Simulation summary

C8H26O4Pt2 in P-1 by r2SCAN+rVV10 shifted to the HSE06 gap => refractive index in the long-wavelength limit 1.73, electronic contribution to the dielectric constant 3.00, refractive index n (λ = 589 nm) 1.76, double refraction at long wavelengths 0.021, birefringence at 589 nm 0.024, Abbe's number 39
PtGeSeS2 in C2/m by r2SCAN+rVV10 shifted to the HSE06 gap => refractive index in the long-wavelength limit 2.79, electronic contribution to the dielectric constant 7.78, refractive index n (λ = 589 nm) 3.10, double refraction at long wavelengths 0.339, birefringence at 589 nm 0.244, energy at which direct absorption first reaches 1 per micrometre 2.23 eV
BaAgCd2F8 in P-1 by r2SCAN shifted to the HSE06 gap => refractive index in the long-wavelength limit 1.61, electronic contribution to the dielectric constant 2.60, refractive index n (λ = 589 nm) 1.64, double refraction at long wavelengths 0.112, birefringence at 589 nm 0.153, Abbe's number 19
Ca3BiAs in Pmmn by r2SCAN+rVV10 shifted to the HSE06 gap => refractive index in the long-wavelength limit 3.04, electronic contribution to the dielectric constant 9.26, refractive index n (λ = 589 nm) 4.06, double refraction at long wavelengths 0.138, birefringence at 589 nm 0.640, energy at which direct absorption first reaches 1 per micrometre 1.59 eV
CaEu2B10O19 in C2 by r2SCAN shifted to the HSE06 gap => refractive index in the long-wavelength limit 1.76, electronic contribution to the dielectric constant 3.09, refractive index n (λ = 589 nm) 1.89, double refraction at long wavelengths 0.154, birefringence at 589 nm 0.294, energy at which direct absorption first reaches 1 per micrometre 2.50 eV
Li3AtCl2 in Imm2 by r2SCAN shifted to the HSE06 gap + SOC => refractive index in the long-wavelength limit 1.77, electronic contribution to the dielectric constant 3.13, refractive index n (λ = 589 nm) 1.81, double refraction at long wavelengths 0.020, birefringence at 589 nm 0.026, Abbe's number 25
sulfur tetrabromide (SBr4) in Ama2 by r2SCAN+rVV10 shifted to the HSE06 gap => refractive index in the long-wavelength limit 2.56, electronic contribution to the dielectric constant 6.55, refractive index n (λ = 589 nm) 2.92, double refraction at long wavelengths 0.631, birefringence at 589 nm 0.882, Abbe's number 4.6
In2TiF6 in C2/m by r2SCAN+U+rVV10 shifted to the HSE06 gap => refractive index in the long-wavelength limit 1.99, electronic contribution to the dielectric constant 3.97, refractive index n (λ = 589 nm) 2.19, double refraction at long wavelengths 0.248, birefringence at 589 nm 0.443, energy at which direct absorption first reaches 1 per micrometre 2.37 eV
Na2CaNpBr8 in P2/m by r2SCAN+rVV10 shifted to the HSE06 gap => refractive index in the long-wavelength limit 1.83, electronic contribution to the dielectric constant 3.36, refractive index n (λ = 589 nm) 1.92, double refraction at long wavelengths 0.039, birefringence at 589 nm 0.027, energy at which direct absorption first reaches 1 per micrometre 2.39 eV
BaSeS in Cmcm by r2SCAN+rVV10 shifted to the HSE06 gap => refractive index in the long-wavelength limit 2.33, electronic contribution to the dielectric constant 5.43, refractive index n (λ = 589 nm) 2.58, double refraction at long wavelengths 0.471, birefringence at 589 nm 0.648, energy at which direct absorption first reaches 1 per micrometre 2.02 eV
CsThS3 in C2/m by r2SCAN+rVV10 shifted to the HSE06 gap => refractive index in the long-wavelength limit 2.17, electronic contribution to the dielectric constant 4.72, refractive index n (λ = 589 nm) 2.27, double refraction at long wavelengths 0.037, birefringence at 589 nm 0.052, energy at which direct absorption first reaches 1 per micrometre 3.32 eV
K3CeY2S6 in C2/m by r2SCAN+rVV10 shifted to the HSE06 gap => refractive index in the long-wavelength limit 2.00, electronic contribution to the dielectric constant 3.99, refractive index n (λ = 589 nm) 2.05, double refraction at long wavelengths 0.085, birefringence at 589 nm 0.098, Abbe's number 26
RbNaIn2Br8 in I-4m2 by r2SCAN+rVV10 shifted to the HSE06 gap => refractive index in the long-wavelength limit 1.73, electronic contribution to the dielectric constant 2.98, refractive index n (λ = 589 nm) 1.77, double refraction at long wavelengths 0.074, birefringence at 589 nm 0.087, Abbe's number 23
KMgAsSe3 in P21/m by r2SCAN+rVV10 shifted to the HSE06 gap => refractive index in the long-wavelength limit 2.80, electronic contribution to the dielectric constant 7.83, refractive index n (λ = 589 nm) 3.50, double refraction at long wavelengths 0.663, birefringence at 589 nm 1.481, energy at which direct absorption first reaches 1 per micrometre 2.02 eV
elpasolite Cs2KAlF6 in Fm-3m by r2SCAN shifted to the HSE06 gap => refractive index in the long-wavelength limit 1.48, electronic contribution to the dielectric constant 2.19, refractive index n (λ = 589 nm) 1.49, Abbe's number 100, energy at which direct absorption first reaches 1 per micrometre 9.52 eV, computed offset of the absorption onset above the band gap 0.31 eV
C13H20Cl2N2Ru in Cc by r2SCAN+rVV10 shifted to the HSE06 gap => refractive index in the long-wavelength limit 1.77, electronic contribution to the dielectric constant 3.14, refractive index n (λ = 589 nm) 1.81, double refraction at long wavelengths 0.042, birefringence at 589 nm 0.041, Abbe's number 33